Crystal & Case & Functional & Remark & Quadrupole coupling C_Q of ¹⁷O [MHz] \\
\hline
low-density a-InGaZnO$_4$ model with ρ = 5.53 g·cm⁻³ & O atom (bonded to 2 Ga and 1 Zn; 2.91 Å from the defect) (the lower in coupling of 2 such) at an O vacancy holding one H (charge -1; as H on metal; the missing O was bonded to 1 Ga and 2 Zn; nearest metals Ga at 1.6 Å, Zn at 2.4 Å, Zn at 2.8 Å, Zn at 3.3 Å and Ga at 3.3 Å) & HSE06 on r²SCAN geometries & such values missed their lab check; a learned potential made the glass; metals trap two of the electrons, and in HSE06 such forms are almost never as stable as charge +1 & 5.31 \\
a-In–Ga–Zn–O with cation ratio In:Ga:Zn = 10:1:1 & O atom (bonded to 3 In; 3.52 Å from the defect) at an O vacancy holding one H (charge +1; as H on metal; the missing O was bonded to 3 In; nearest metals In at 2.1 Å, In at 2.2 Å, In at 2.3 Å, In at 3.5 Å and In at 3.8 Å) & HSE06 on r²SCAN geometries & such values missed their lab check; a learned potential made the glass & 5.66 \\